First-principles data

[MACE-MPA-0 (machine-learned potential)] GeBi2S2Te2 (R3m) (remark: doubtful: it includes the strain energy of another functional's geometry): E_f = 0.02 eV/atom